Calculated properties

| Compound | Space group | System | expt. | Functional | Result |
|---|---|---|---|---|---|
| Se2S | P21/c | - | - | r2SCAN | density 3.55 g/cm³; cohesive energy 2.64 eV/atom |
| orthorhombic InS | - | - | formation enthalpy = -33 kcal/mol, or -0.716 eV/atom (298 K) | HSEsol | formation energy -0.64 eV per atom |
| PoSe2 | P-3m1 | - | - | optB86b-vdW | volume 28.8 Å³ per atom |
| Sn5Bi6 | R-3m | - | - | r2SCAN | magnetic moment 0.00 μB per atom |
| InGaN2 | I-42d | - | - | r2SCAN+rVV10 | formation energy -0.40 eV per atom |
| ZrNiBi | F-43m | - | - | r2SCAN | formation energy -0.37 eV per atom |
| jacutingaite-type HgPd2Se3 | - | - | - | r2SCAN | bulk modulus 58 GPa |
| Cr5C4N | Amm2 | spin-orbit: if heavy | - | r2SCAN | resistivity at 300 K of a square wire 8 nm wide in r2SCAN, with any correction for spin-orbit coupling 13.4 μΩ cm |
| Zr4O5F | P-42m | - | - | r2SCAN | spin polarisation of the current, negative for the minority spin 0.00 %; lowest plasma frequency of any direction 1.10 eV; highest plasma frequency of any direction 3.63 eV; resistivity times mean free path 39.1 10⁻¹⁶ Ω m²; resistivity times mean free path, along the best axis 27.2 10⁻¹⁶ Ω m²; resistivity times mean free path, along the worst axis 301.9 10⁻¹⁶ Ω m² |
| HfMoTc2 | Fm-3m | - | - | r2SCAN | volume 15.9 Å³ per atom |
| NdHf3S6 | I41/amd | - | - | r2SCAN+rVV10 | volume 22.1 Å³ per atom |
| K2TlBi3 | P-3m1 | - | - | r2SCAN+rVV10 | magnetic moment 0.00 μB per atom |
| MgNiMnF6 | Pmn21 | (012)-oriented surface | - | r2SCAN+U | surface energy 0.77 J/m² |
| Pt4SeS3 | P2 | (100)-oriented surface | - | r2SCAN | surface energy 1.23 J/m² |
| Ba4Mg2B3C9O15N9 | R3 | - | - | HSE06 | calculated band gap 5.82 eV |
| pilsenite (Bi4Te3) | R-3m | - | - | HSE06, intrinsic part, bands filled at 300 K | spin Hall conductivity in HSE06 987 ħ/e S/cm; spin Hall conductivity in HSE06 with the spin along its own flow 125 ħ/e S/cm |
| TiWMoO8 | P21 | - | - | HSE06 | calculated band gap 2.94 eV |
| Cu2MgTiO4 | P2/m | - | - | r2SCAN+U | volume 11.4 Å³ per atom |
| CuNOF4 | C2/m | - | - | r2SCAN+rVV10 | bulk modulus 45 GPa |
| CaBi3O6 | R-3 | - | - | r2SCAN, from the Fermi surface | mean plasma frequency 2.72 eV |
| Bi2Ga2Al2O9 | Pbam | gap: HSE06, wavelength: 193, period: 100, width: 30, height: 150 | - | r2SCAN with the gap of HSE06, with independent particles | film's refractive index n at 193 nm 2.53; film's extinction coefficient k at 193 nm 0.88 |
| Ce3Be3Al2O12 | Ia-3d | - | - | r2SCAN | density 5.61 g/cm³; energy above competing phases 113 meV/atom; cohesive energy 6.52 eV/atom |
| Zr2Al5Si | C2/m | - | - | r2SCAN | magnetic moment 0.00 μB per atom |
| Nb4C3S2 | P-3m1 | - | - | r2SCAN+rVV10 | shear modulus 70 GPa; Young's modulus 173 GPa |